Q: What does r2SCAN0 give for the iron bismuth fluoride FeBi2F8 [C2/m] (+1% biaxial strain in the (001) plane)?
A: The total magnetic moment per atom is 0.36 μB per atom.

Task: estimate the r2SCAN result for LaAu2CdGa2 intermetallic [P-3m1].
Answer: N(E) within ~0.2 eV of E_F 0.470 states/eV per atom

Task: estimate the WC result for BaNbP2 [R-3m].
Answer: N(E) within ~0.2 eV of E_F 0.656 states/eV per atom and average electron speed at the Fermi level 3.481 10⁵ m/s

Q: What does r2SCAN+rVV10 give for Ni2AsI [R3m] (at 1.5 GPa)?
A: The volumetric change is -3.396 %.